Calculated properties

ScNaTe2 [P-421m] was studied in DFT-HSE06, where its calculated lowest direct bandgap equals 1.345 eV.

Within DFT-HSE06, CsGaSe2-mC16 [C2/c] (on the lattice of CsAlSe2) is found to have a calculated lowest direct bandgap of 3.577 eV.

Within HLE16, Y2Sc2AlN5 [Immm] is found to have a calculated lowest direct bandgap of 1.169 eV.

Ga5AlSb6 [Pmm2] was studied in HSEsol+SOC, where its calculated lowest direct bandgap equals 0.649 eV.